When the aqueous cleavage of the Si-Br bond of SiH2(SiH3)-Br (a cluster model of silicon after a halogen's etch) by OH⁻ (3 further explicit waters, etchant at 1 mol/L, direct path with no adduct) is calculated with r2SCAN-D4/SMD//B3LYP-D4 (remark: this method missed its lab check; no saddle was found, so a constrained structure stands in for it), the Gibbs energy of the transition state relative to the separated reactants (Si-O forms, Si-Br breaks and H transfer, 25 °C) is 30.5 kJ/mol. We ran ωB97M-V/SMD//B3LYP-D4 on Ge–H bond oxidation in GeH(GeH3)2-H (germanium cluster model) by aqueous H2O2 (extra explicit H2O: 3, etchant: 1 mol/L, mechanism: one-step oxidation) (remark: this method missed its lab check; probably too high, as this functional overestimates saddles with a long O-O bond) and found that its Gibbs energy of the transition state relative to the separated reactants (Ge-O forms, H-O forms, Ge-H breaks, O-O breaks and 4 H transfers, 25 °C) is 159.6 kJ/mol.